{"formula": "ScNbPt2Sn2", "sg": "Pmn21", "xc": "PET-OMat-S+D3(BJ) (machine-learned potential)", "softest optical mode frequency at q = 0 (negative if unstable) [1/cm]": 68.03}
{"formula": "Ca6La3AlGa2N3", "sg": "C2/m", "xc": "GGA-PBEsol", "ρ [g/cc]": 4.125, "average nearest-neighbor distance ⟨d_NN⟩ [Å]": 2.618, "lattice parameter along the a axis [Å]": 12.14, "lattice parameter b [Å]": 6.796, "lattice constant c [Å]": 8.458, "lattice parameter β (conventional cell) [degrees]": 92.36}
{"formula": "Sr2Pd2Zn3", "sg": "C2/m", "case": "neutral B interstitial, 28-atom cell", "xc": "r2SCAN+D3(BJ)", "density of electronic states g(E) within roughly 0.4 eV on either side of the Fermi level [states/eV per atom]": 0.403}
{"formula": "SrCo2N2", "sg": "I4/mcm", "case": "neutral Co vacancy, 30-atom cell, from the pure elements", "xc": "optB88-vdW", "remark": "doubtful: it includes the strain energy of another functional's geometry", "ΔE_f [eV]": 1.1}
{"formula": "HfAuN", "sg": "R-3m", "case": "Ag-on-Au substitution, 1 out of 8", "xc": "r²SCAN", "energy of substitution [eV]": 0.7}
{"formula": "MnCoZn2", "sg": "I4/mmm", "case": "(100) surface, 3.6 Å film", "xc": "r²SCAN", "γ_surf [J m-2]": 1.6}
{"formula": "CaZnGa3", "sg": "I4mm", "case": "(100) surface, 6.2 Å film", "xc": "r2SCAN+SOC", "calculated VBM–CBM gap [eV]": 0.0}
{"formula": "MgCu5", "sg": "C2/m", "case": "(100) surface, 11.6 Å film", "xc": "r²SCAN", "γ_surf [J m-2]": 1.8}
{"formula": "D022 vanadium trialuminide", "case": "Be-on-Al substitution (site 2 of 2), 1 out of 27", "xc": "GGA-PBEsol", "density of electronic states g(E) within roughly 0.4 eV on either side of the Fermi level [states/eV per atom]": 0.322}
{"formula": "IrPtGe", "sg": "F-43m", "case": "neutral Ge antisite on the Pt site, periodic cell with 24 atoms", "xc": "LDA", "density of electronic states g(E) within roughly 0.4 eV on either side of the Fermi level [states/eV per atom]": 0.285}
{"formula": "TiCoAgAl(110)", "sg": "P4mm", "case": "16.1-Å-thick slab", "xc": "HSE12s", "calculated VBM–CBM gap [eV]": 0.0}
{"formula": "PoGa2Se4", "sg": "I4/m", "xc": "GGA-PBEsol", "volume [Å³ per atom]": 26}
{"formula": "In4N2PAs", "sg": "P3m1", "case": "neutral vacancy on the In sublattice (next to 4 N), periodic cell with 32 atoms", "xc": "LDA", "density of electronic states g(E) within roughly 0.4 eV on either side of the Fermi level [states/eV per atom]": 0.297}
{"formula": "AlSiO3", "case": "(10-10) thin film, thickness ≈ 8 Å, indices referred to the ordered cell", "xc": "HSE", "calculated E_g^dir [eV]": 5.087}
{"formula": "Pt5Ni", "sg": "Cmmm", "case": "(010) surface, 11.6 Å film", "xc": "r²SCAN", "remark": "doubtful", "vacuum work function [eV]": 5.6}
{"formula": "In5P4Sb", "sg": "Cm", "case": "neutral Sb self-interstitial, 30 atoms per supercell, pure elements as reference", "xc": "HSE", "remark": "doubtful: it includes the strain energy of another functional's geometry", "ΔE_f [eV]": 3.7}